Computed values

Calculations on cubic ScCu$_4$In in F-43m, cubic with r2SCAN yield a wavelength (dip in reflectance) of 410 nm and a reflectance (dip in reflectance) of 51 %. Calculations on tetragonal RuAgZn in P4/nmm, tetragonal with r2SCAN yield a wavelength (dip in reflectance) of 480 nm and a reflectance (dip in reflectance) of 59 %. With r2SCAN, we obtain for monoclinic Ca$_2$Mg$_3$Pt$_2$Ga in Cm, monoclinic a wavelength (dip in reflectance) of 410 nm and a reflectance (dip in reflectance) of 46 %. Calculations on rhombohedral CaMg$_2$Au$_4$Al in R-3m, rhombohedral with r2SCAN yield a wavelength (dip in reflectance) of 550 nm and a reflectance (dip in reflectance) of 66 %. With r2SCAN, we obtain for cubic TiRh$_2$Zn in Fm-3m, cubic a wavelength (dip in reflectance) of 520 nm and a reflectance (dip in reflectance) of 41 %. With r2SCAN, we obtain for tetragonal SrIr$_2$SiAs in I4mm, tetragonal a wavelength (dip in reflectance) of 460 nm and a reflectance (dip in reflectance) of 39 %. Calculations on Ca2Pd3Ge4Si in P-4m2 with r2SCAN yield a wavelength (dip in reflectance) of 480 nm and a reflectance (dip in reflectance) of 44 %. Calculations on orthorhombic Y$_4$NiPt$_3$ in Pmm2, orthorhombic with r2SCAN yield a wavelength (dip in reflectance) of 560 nm and a reflectance (dip in reflectance) of 46 %.